Computed values

| Crystal | Symmetry | Case | Functional | Remark | Result | experimental value |
|---|---|---|---|---|---|---|
| WC-type ZrS | - | - | PBEsol | - | lowest zone-center optical phonon frequency (negative if imaginary) 318.6 cm⁻¹ | - |
| NbInC2 | #156 | P3m1 atomic arrangement with 25% mixed pairs | PBEsol | - | DOS near EF (about ±0.4 eV) 0.336 states/eV per atom; ΔE vs. P63mc order 35.07 meV atom⁻¹ | - |
| Al3YN4 | #65 | -1.5% biaxial strain parallel to (001) | PBE | without LO-TO splitting | highest-frequency Γ mode without LO–TO splitting 749 cm⁻¹ | - |
| Mn2P2S3Se3 | #146 | +3% biaxial strain parallel to (0001) | rev-vdW-DF2 | - | perpendicular strain ε⊥ along the (0001) normal -1.638 % | - |
| PtSSe | P63mc | at 1 GPa | r²SCAN+rVV10 | - | calculated bandgap energy 0.00 eV | - |
| As4S4TeSe | #44 | under uniaxial strain of -3% in the [100] direction | HSE06@PBE | - | calculated bandgap energy 2.05 eV | - |
| ordered Hf0.8Zr0.2N | #166 | - | PBEsol | - | E_f -1.98 eV atom⁻¹ | - |
| MoReS4 | - | sheet | MACE-MPA-0 (machine-learned potential) | without LO-TO splitting | highest-frequency Γ mode without LO–TO splitting 439 cm⁻¹ | - |
| Ga3AlAs4 | P-4m2 | +2% biaxial strain in the (001) plane, other dimensions held | GW (G0W0 from PBE) | - | calculated smallest direct gap 1.054 eV | Ga0.75Al0.25As (alloy, F-43m): band gap 1.81 eV (film, 300 K, direct, reflectivity) |
| B5N2P3 | #44 | +3% biaxial strain parallel to (010) | HSE06@PBE | - | calculated bandgap energy 1.61 eV | - |
| CrYO3 | #62 | - | SevenNet-l3i5 (machine-learned potential) | not the ground state | lowest zone-center optical phonon frequency (negative if imaginary) 95.42 cm⁻¹ | - |
| TaSi5Ge6 | #115 | at 6 GPa | GFN1-xTB (tight binding) | - | V/N 21.4 Å3/atom | - |
| Sn2Ge2P2IBr | - | 2D form | PBE | doubtful | conduction band minimum below the vacuum level 4.26 eV | - |
| InBN2 | P3m1 | - | HSE06@PBE | - | calculated bandgap energy 1.91 eV | - |
| rock-salt LiCl | Fm-3m | - | PBE0@PBE | - | calculated bandgap energy 8.66 eV | band gap 9.4 eV (rock salt, mostly low-temperature values) |
| ordered Mo0.5W0.5Te2 | - | 2D form, biaxially strained in plane by +0.75% | HSE06@PBE | - | calculated bandgap energy 1.66 eV | - |
| Ag3BO3 | #155 | - | r2SCAN | - | a 10.08 angstrom; c-axis length 3.181 angstrom; density ρ 6.803 g/cm^3; ⟨dNN⟩ 1.718 angstrom; smallest first-neighbour distance of boron 1.375 angstrom; maximum distance from B to its first-shell neighbors 1.375 angstrom | a = 9.873, c = 3.381 Å (single crystal, X-ray diffraction) |
| PbSiCl6 | #149 | shear strain of +1.5% between the [11-20] and [0001] directions | HSE06@PBE | - | calculated smallest direct gap 4.755 eV | - |
| MoWSTe3 | #44 | - | PBEsol | - | electron band mass 0.57 m_0 | - |
| Ag3InO2 | #166 | - | r²SCAN+D3(BJ)-ATM | - | lowest zone-center optical phonon frequency (negative if imaginary) 39.56 cm⁻¹ | - |
| SrZr3O6 | R32 | - | PBEsol | - | a 5.923 angstrom; c-axis length 12.86 angstrom; density ρ 5.830 g/cm^3; ⟨dNN⟩ 2.101 angstrom; smallest first-neighbour distance of oxygen 2.041 angstrom; maximum distance from O to its first-shell neighbors 2.257 angstrom | - |
| VTi2HfSi4 | #25 | - | PBEsol | - | V/N 14.9 Å3/atom | - |
| ordered ZnS0.5Se0.5 | #156 | - | PBE | without LO-TO splitting | highest-frequency Γ mode without LO–TO splitting 285 cm⁻¹ | - |
| GeSc2Se2Te2 | #160 | +2% biaxial strain parallel to (0001) | rVV10 | - | perpendicular strain ε⊥ along the (0001) normal -1.460 % | - |